Computed values

compound, symmetry, theory, remark, conduction-band effective mass [m_0]
AgBiW2O8, I-4, DFT-r2SCAN, -, 1.23
zirconium germanate (ZrGeO4), I-4m2, DFT (LDA), -, 0.61
Al5As3Sb2, I-4m2, DFT-PBEsol, -, 0.24
AgYF4, P4/mmm, DFT-r2SCAN, -, 0.57
AsP5, Cm, r2SCAN+D3(BJ), doubtful: two programs disagree under rev-vdW-DF2, 0.30
HfLiCsBr4Cl2, C2, DFT-r2SCAN, doubtful, 3.05
Mg4SSe2Te, P-4m2, DFT-r2SCAN, -, 0.23
HgCs2SiSe4, I-4, DFT-r2SCAN, -, 0.44
Ca4PSbBr2, P2/m, r2SCAN+SOC, doubtful, 0.48
MoRe2S4SeTe, Cm, r2SCAN+D3(BJ), doubtful: the gap is so narrow that the bands may be inverted, 0.80
Al5P2As3, C2, DFT (LDA), doubtful, 0.31
HfPt2S6, C2/m, r2SCAN+D3(BJ), doubtful, 0.81
MnNbRb2F6, Fm-3m, SCAN+rVV10, -, 0.47
Mg6CaSr2N6, P-31m, LMBJ, doubtful, 0.65
RuZrLiP, F-43m, LDA (VWN), -, 0.57
SnGe2SiO8, Cmmm, DFT-PBEsol, -, 0.25
Sc2SSe2, Immm, DFT-r2SCAN, -, 0.46
Al3In2P5, I-4m2, DFT-r2SCAN, doubtful, 0.34
Al2GaInSb4, P-4m2, DFT-r2SCAN, doubtful: two programs disagree under PBEsol, 0.13
PbNaCsF6, P312, optB88-vdW, -, 1.28
SnSi5C6, P31m, DFT (LDA), -, 0.37
Mg2Hg4Se3S3, P1, DFT-HSE06, -, 0.13
NaGaGeO4, I-4, DFT-PBEsol, -, 0.41
Sc2TaAsO8, Cmmm, DFT-PBEsol, -, 0.66
AlGa2In3P6, Pmm2, DFT-r2SCAN, -, 0.15
Au3AgLi4S4, C2/m, DFT-PBEsol, doubtful, 0.49
AlAgSiSe4, I-4, DFT-r2SCAN, -, 0.23
AgNaSe, P63/mmc, DFT-r2SCAN, doubtful: the gap is so narrow that the bands may be inverted, 0.04
TlNaSe2S, Cm, HSEsol, -, 0.29
HgPbMg2Te4, P3m1, DFT-r2SCAN, -, 0.17
Ga5BP6, Pmm2, DFT-PBEsol, -, 0.56
ScYCO, P63mc, MS-B86bl, -, 0.81